Computed values

We ran optB88-vdW on the (0 1 0) monoclinic Ir1 Sn1 Te4 surface (C2/m) (8.2 Å slab) and found that its density of states within about 0.2 eV of the Fermi energy is 0.581 states/eV per atom. We ran DFT-LDA on Fe substituting for Co (site 6 of 7) in Ru2Co7Cu7 (P3m1) (14.3% Fe) and found that its density of states within about 0.4 eV of the Fermi energy is 0.912 states/eV per atom, its spin polarization near EF is -35.95 %, its net spin magnetic moment per cell is 11.25 μ_B and its maximum local spin moment is 2.304 μ_B. When a Ga atom occupying a B lattice site (GaB) in rhombohedral B2 O6 Sr3 (R-3c) (1 out of 8) is calculated with HSE, the unit cell dimension a is 9.133 angstrom, the length of lattice vector c is 12.67 angstrom, the mean dopant–neighbour distance over the 3 closest atoms is 1.759 angstrom and the relative change in mean atomic volume is 1.843 %. We ran GGA-PBEsol on tetragonal Ni8 Ru1 (I4/mmm) and found that its net magnetization is 0.63 μB per atom. When the (1 1 0) tetragonal Cu4 Ga1 Y5 surface (P4/mmm) (9.7 Å slab) is calculated with DFT-LDA, the workfunction is 3.56 eV. When monoclinic Mg1 Nd2 O6 Ti1 (P21/c) is calculated with SevenNet-0+D3(BJ) (machine-learned potential), the G_Hill is 77.62 GPa, the VRH Young's modulus is 199.8 GPa, the ν (Hill average) is 0.287, the speed of sound (longitudinal, polycrystalline) is 6.396 km/s, the isotropic aggregate VS is 3.497 km/s and the ΘD (elastic) is 507.9 K. We ran optB88-vdW on a (0 1 0)-oriented surface of orthorhombic ZnSiO3 (zinc metasilicate) (Pnc2) (14.4 Å slab) and found that its VBM depth below vacuum is 6.74 eV. When the (10-10) surface of Y3Pt2AgIn3 (P-62m) (13.3 Å film) is calculated with DFT-LDA (remark: doubtful: it includes the strain energy of another functional's geometry), the surface energy σ is 1.64 J/m².